{"compound": "inverse Heusler Fe2CoSi", "system": "(001) plane strained biaxially by +3%, remaining dimensions unchanged", "method": "PBEsol", "mean nearest-neighbor separation [Å]": 2.444, "shortest Co–neighbor distance in the first coordination shell [Å]": 2.444, "maximum distance from Co to its first-shell neighbors [Å]": 2.444}
{"compound": "Fe2NiZnC", "space_group": "P4/mmm, tetragonal", "system": "↑↑↓", "method": "PBEsol", "mean nearest-neighbor separation [Å]": 2.013}
{"compound": "CaScIrPt", "space_group": "Amm2, orthorhombic", "method": "PBEsol", "mean nearest-neighbor separation [Å]": 2.792, "a-axis lattice constant [Å]": 4.445, "length of lattice vector b [Å]": 3.219, "c [Å]": 10.57, "average Sc-site bond length (7 nearest neighbors) [Å]": 2.827}
{"compound": "Sc3CrN4", "space_group": "P2/c, monoclinic", "system": "same cell size and shape as Sc3MoN4", "method": "r2SCAN", "mean nearest-neighbor separation [Å]": 2.183, "average Cr-site bond length (6 nearest neighbors) [Å]": 2.175}
{"compound": "La2Cu2Au3", "space_group": "C2/m", "system": "on the lattice of La2Pd2Au3", "method": "r2SCAN", "mean nearest-neighbor separation [Å]": 2.832, "average Cu-site bond length (10 nearest neighbors) [Å]": 2.983}
{"compound": "Ni", "system": "uniaxial ε_[111] = +1.5%, ε⊥ = 0", "method": "r2SCAN", "mean nearest-neighbor separation [Å]": 2.459, "shortest Ni–neighbor distance in the first coordination shell [Å]": 2.459, "maximum distance from Ni to its first-shell neighbors [Å]": 2.484}
{"compound": "2H-YCuO2", "system": "(0001) plane strained biaxially by -4.5%, remaining dimensions unchanged", "method": "HSE06", "mean nearest-neighbor separation [Å]": 1.899, "shortest Cu–neighbor distance in the first coordination shell [Å]": 1.796, "maximum distance from Cu to its first-shell neighbors [Å]": 1.796}
{"compound": "KAg3ZrSe2S2", "space_group": "Cmm2, orthorhombic", "system": "(001) plane strained biaxially by +3%, remaining dimensions unchanged", "method": "HSE06", "mean nearest-neighbor separation [Å]": 2.608, "shortest Se–neighbor distance in the first coordination shell [Å]": 2.544, "maximum distance from Se to its first-shell neighbors [Å]": 2.803}
{"compound": "Sc2CoGaGe", "space_group": "C2/m, monoclinic", "system": "uniaxial ε_[100] = -4.5%, ε⊥ = 0", "method": "r2SCAN", "mean nearest-neighbor separation [Å]": 2.474, "shortest Co–neighbor distance in the first coordination shell [Å]": 2.335, "maximum distance from Co to its first-shell neighbors [Å]": 2.495}
{"compound": "Ir2PtAl3", "space_group": "P4/mmm", "system": "on the lattice of Co2PtAl3", "method": "r2SCAN", "mean nearest-neighbor separation [Å]": 2.513, "average Ir-site bond length (8 nearest neighbors) [Å]": 2.502}
{"compound": "Ga4P2AsSb", "space_group": "P3m1, trigonal", "system": "(0001) plane strained biaxially by +3%, remaining dimensions unchanged", "method": "r2SCAN", "mean nearest-neighbor separation [Å]": 2.450, "shortest P–neighbor distance in the first coordination shell [Å]": 2.378, "maximum distance from P to its first-shell neighbors [Å]": 2.486}
{"compound": "Co2Pt2PdNi", "space_group": "P4mm, tetragonal", "system": "(001) plane strained biaxially by +1.5%, remaining dimensions unchanged", "method": "PBEsol", "mean nearest-neighbor separation [Å]": 2.621, "shortest Pd–neighbor distance in the first coordination shell [Å]": 2.613, "maximum distance from Pd to its first-shell neighbors [Å]": 2.698}
{"compound": "GeTi4S7Se3", "space_group": "P3m1", "system": "on the lattice of GeSn4S7Se3", "method": "r2SCAN+rVV10", "mean nearest-neighbor separation [Å]": 2.505, "average Ti-site bond length (6 nearest neighbors) [Å]": 2.512}
{"compound": "Ag2Cr3TaS8", "space_group": "R-3m, rhombohedral", "system": "↑↑↓", "method": "PBEsol", "mean nearest-neighbor separation [Å]": 2.395}
{"compound": "Mn2Fe5Pt3", "space_group": "P2/m", "system": "on the lattice of Mn2Fe5Ni3", "method": "PBEsol", "remark": "doubtful", "mean nearest-neighbor separation [Å]": 2.370, "average Pt-site bond length (12 nearest neighbors) [Å]": 2.500}
{"compound": "Pd2CuSn", "space_group": "Fm-3m, cubic", "system": "same cell size and shape as Ni2CuSn", "method": "r2SCAN", "mean nearest-neighbor separation [Å]": 2.564, "average Pd-site bond length (8 nearest neighbors) [Å]": 2.564}
{"compound": "InScAl2N4", "space_group": "P3m1, trigonal", "system": "same cell size and shape as InGaAl2N4", "method": "PBEsol", "mean nearest-neighbor separation [Å]": 1.932, "average Sc-site bond length (4 nearest neighbors) [Å]": 2.011}
{"compound": "Sr2NbN3", "space_group": "C2/c, monoclinic", "system": "(001) plane strained biaxially by +2%, remaining dimensions unchanged", "method": "HSE06", "mean nearest-neighbor separation [Å]": 2.154, "shortest Sr–neighbor distance in the first coordination shell [Å]": 2.615, "maximum distance from Sr to its first-shell neighbors [Å]": 2.848}
{"compound": "CoIn8", "space_group": "P-62m, hexagonal", "system": "(0001) plane strained biaxially by +1.5%, remaining dimensions unchanged", "method": "r2SCAN", "mean nearest-neighbor separation [Å]": 2.830, "shortest In–neighbor distance in the first coordination shell [Å]": 2.734, "maximum distance from In to its first-shell neighbors [Å]": 3.261}
{"compound": "Ca2Pt2Al", "space_group": "Immm, orthorhombic", "system": "uniaxial ε_[001] = +1.5%, ε⊥ = 0", "method": "r2SCAN", "mean nearest-neighbor separation [Å]": 2.740, "shortest Al–neighbor distance in the first coordination shell [Å]": 2.517, "maximum distance from Al to its first-shell neighbors [Å]": 2.517}
{"compound": "Fe4Pd4Pt5", "space_group": "I4/m, tetragonal", "system": "same cell size and shape as Fe4Pd4Ni5", "method": "PBEsol", "mean nearest-neighbor separation [Å]": 2.512, "average Pt-site bond length (12 nearest neighbors) [Å]": 2.588}
{"compound": "Cs6RbKHg4P4", "space_group": "Cm, monoclinic", "system": "same cell size and shape as Cs6RbKAu4P4", "method": "PBEsol", "mean nearest-neighbor separation [Å]": 2.962, "average Hg-site bond length (2 nearest neighbors) [Å]": 2.621}
{"compound": "MgSnSSe", "space_group": "P63mc, hexagonal", "system": "same cell size and shape as CdSnSSe", "method": "r2SCAN+rVV10", "mean nearest-neighbor separation [Å]": 2.621, "average Mg-site bond length (3 nearest neighbors) [Å]": 2.558}
{"compound": "SiO2", "space_group": "I4/m", "system": "on the lattice of GeO2", "method": "r2SCAN", "mean nearest-neighbor separation [Å]": 1.825, "average Si-site bond length (6 nearest neighbors) [Å]": 1.871}
{"compound": "MnNi3Ga2", "space_group": "P-3m1, trigonal", "system": "120° spiral magnetic order", "method": "PBEsol", "mean nearest-neighbor separation [Å]": 2.446}
{"compound": "In3AlNAs3", "space_group": "P3m1, trigonal", "system": "same cell size and shape as Ga3AlNAs3", "method": "r2SCAN", "mean nearest-neighbor separation [Å]": 2.282, "average In-site bond length (first coordination sphere) [Å]": 2.343}
{"compound": "Cs2ScI5", "space_group": "P4/mmm, tetragonal", "system": "uniaxial ε_[001] = +1.5%, ε⊥ = 0", "method": "HSE06", "mean nearest-neighbor separation [Å]": 3.206, "shortest I–neighbor distance in the first coordination shell [Å]": 2.866, "maximum distance from I to its first-shell neighbors [Å]": 2.933}
{"compound": "AgAlTiSe4", "space_group": "I-4, tetragonal", "system": "same cell size and shape as AgAlSnSe4", "method": "HSE06", "mean nearest-neighbor separation [Å]": 2.442, "average Ti-site bond length (4 nearest neighbors) [Å]": 2.399}
{"compound": "Hf3Ru4Zn", "space_group": "R-3m", "system": "+3% biaxial strain in the (0001) plane, other dimensions held", "method": "r2SCAN", "mean nearest-neighbor separation [Å]": 2.681, "shortest Ru–neighbor distance in the first coordination shell [Å]": 2.659, "maximum distance from Ru to its first-shell neighbors [Å]": 3.245}
{"compound": "Cr5Ge3C", "space_group": "P63/mcm, hexagonal", "system": "uniaxial ε_[0001] = -3.6%, ε⊥ = 0", "method": "PBEsol", "mean nearest-neighbor separation [Å]": 2.216, "shortest C–neighbor distance in the first coordination shell [Å]": 1.972, "maximum distance from C to its first-shell neighbors [Å]": 1.972}
{"compound": "Cs2NaLi2Br5", "space_group": "P1, triclinic", "system": "uniaxial ε_[100] = +3%, ε⊥ = 0", "method": "PBEsol", "mean nearest-neighbor separation [Å]": 2.807, "shortest Cs–neighbor distance in the first coordination shell [Å]": 3.481, "maximum distance from Cs to its first-shell neighbors [Å]": 3.812}
{"compound": "Zr2Pt2Se7Te", "space_group": "P3m1, trigonal", "system": "shear strain of +1.2% between the [1-100] and [11-20] directions", "method": "r2SCAN+D3(BJ)", "mean nearest-neighbor separation [Å]": 2.617, "shortest Te–neighbor distance in the first coordination shell [Å]": 2.610, "maximum distance from Te to its first-shell neighbors [Å]": 2.616}